Simulation summary

According to mTASK, Ge substituting for Al (Ge(Al)) in LiAlSe2 (I-42d, #122) (10% Ge-doped) has a net spin moment of the cell of 0.983 μB and a largest spin moment on one atom of 0.203 μB.
At the r2SCAN meta-GGA level, neutral Ag on the Mg site (Ag(Mg)) in Ba3MgAg2 (P4/mmm, #123) (24-atom cell, μi = μi(pure element)) (remark: doubtful) shows a formation energy of -0.1 eV.
According to HSE06 hybrid DFT, cubic ReO3 has a density of states within about 0.4 eV of the Fermi level of 0.203 states/eV per atom.
According to DFT (PBEsol), Cs2In3 (I4/mmm, #139) has a formation energy of -0.2 eV/atom.
According to DFT (PBEsol), La substituting for Y (La(Y)) (site 1 of 2) in YPtAs (P63/mmc, #194) (substitution level 1/12) has a substitution energy of -0.2 eV.
At the DFT (PBEsol) level, a neutral Ti-on-Zr antisite in ZrTi3N (Pm-3m) (35-atom cell) shows a density of states within about 0.4 eV of the Fermi level of 0.952 states/eV per atom.
At the r2SCAN meta-GGA level, the (100) surface plane of CaRu2As2 (I4/mmm, #139) (6.2 Å slab) shows a density of states within about 0.2 eV of the Fermi level of 0.579 states/eV per atom.
At the r²SCAN+D3(BJ)+SOC level, PtZn7Ag (Fmm2) (remark: doubtful: it includes the strain energy of another functional's geometry) shows an energy of mixing from PtZn8 and PtAg8 in the I4/mmm structure of -16.71 meV/atom.
According to PET-OMat-S (machine-learned potential), the (10-10) surface plane of NiIn6Bi2 (P-62m, #189) (6.9 Å slab) has a surface energy of 0.3 J/m2.
At the DFT (PBEsol) level, Au2SnSb (R-3m, #166) shows a density of states within about 0.2 eV of the Fermi level of 0.463 states/eV per atom and a mean Fermi velocity of 10.17 10⁵ m/s.
At the DFT-LDA level, the (11-20) surface of InGa4P5 (R3m) (5.9 Å film) (remark: doubtful: it includes the strain energy of another functional's geometry) shows a surface energy of 1.0 J/m2.
According to r2SCAN meta-GGA, MoMnAs (F-43m, #216) has a lattice constant a of 5.609 Å, a density of 8.500 g/cm³, a mean distance to the nearest neighbour of 2.429 Å and a shortest distance between two atoms of 2.429 Å.